1. ZnCd3MgS3Se2 in P1, P1 configuration, 45% heteroatomic pairs: HSE06 hybrid DFT volumetric mass density 4.522 g/cm³, average nearest-neighbor distance ⟨dNN⟩ 2.476 Å, lattice constant a 7.183 Å, cell length b 8.240 Å, unit-cell parameter c 9.251 Å
2. MnBeS2 in I-42d: r2SCAN meta-GGA theoretical Eg 2.84 eV
3. BaScLiTe3 in P21/m: HSE06 hybrid DFT mean Sc-site bond distance (CN = 6) 2.962 Å
4. NbC in P-6m2, ε = +1.6% along [0001], all other strain components zero: DFT (PBEsol) electronic density of states near the Fermi level (within about 0.2 eV) 0.820 states/eV per atom, ⟨vF⟩ 3.680 10⁵ m/s, E(ε) − E(0) 6.263 meV/atom, σ (uniaxial, tension positive) 11.00 GPa